DFT results

Q: What does ωB97M-V//ωB97X-D3(BJ) give for the gas-phase dissociative electron attachment e⁻ + WF3Cl → WF3⁻ + Cl (remark: not checked against measurements; a ground state's spin is unsure)?
A: The thermochemical onset at 0 K is 2.64 eV.

Q: What does one-shot HSE06 on r2SCAN+rVV10 orbitals and geometries give for a free-standing (-101) slab of monoclinic (P21/c) HfO2 with 5 cation layers (bare) (remark: this method missed its lab check; the k-mesh can miss a band edge)?
A: The bulk-referenced ionization potential (average of the two surfaces) is 7.87 eV.

Task: estimate the r2SCAN+rVV10 result for a cluster of 4 Ru atoms on the bare NiAl(110) surface (lowest heaped or upright form) (remark: its magnetic state differs between methods).
Answer: minimum intra-cluster Ru-Ru bond length 2.34 Å, minimum distance to surface Al atoms 2.39 Å, Bader charge transfer from the cluster to the support (positive when the cluster loses electrons) -1.88 e, Hirshfeld net spin population N↑ − N↓ of the cluster 5.2 Bohr magnetons and cluster adhesion energy referenced to the unrelaxed gas-phase cluster in its supported shape (positive means bound) 8.94 eV

Q: What does PBE0-D3(BJ)/SMD//B3LYP-D4 give for the aqueous cleavage of the Si-Si bond of Si(OSiH3)3-SiH3 (a cluster model of silicon under its native oxide) by HF2⁻ (3 further explicit waters, etchant at 1 mol/L, associative path) (remark: this method missed its lab check)?
A: The G_rel of the reactant complex (RC) at 25 °C, with the infinitely separated reactants set to zero is 36.0 kJ mol⁻¹, the relative Gibbs energy of TS1 (Si-F formation, 25 °C, separated reactants taken as zero) is 55.7 kJ mol⁻¹, the Gibbs free energy at 25 °C of adduct intermediate Int1 referenced to the infinitely separated reactants is 43.4 kJ mol⁻¹, the ΔG‡ of TS2 (Si–Si scission, 25 °C) measured from the separated reactants is 82.8 kJ mol⁻¹, the relative Gibbs energy ΔG of INT2 (bond cleaved, incoming group bound to the central atom, 25 °C, separated reactants as zero) is 60.0 kJ mol⁻¹ and the free energy of the third transition state (2 hydrogen transfers) relative to the isolated reactants at 25 °C is 62.0 kJ mol⁻¹.